First-principles data

r²SCAN and r²SCAN+rVV10 gives Ba3Hf2S7 in I4/mmm a static dielectric constant of 36.5.

r2SCAN meta-GGA gives hexagonal Ba₅Re₃O₁₅Cl in P6₃cm, #185 a static dielectric constant of 11.6.

r2SCAN meta-GGA predicts that CdSeO4 in Pmn21 has a static dielectric constant of 8.1.

r2SCAN meta-GGA gives κ-AlF₃ a static dielectric constant of 4.4. When AlF3 (R-3c) is measured, the static permittivity is 6.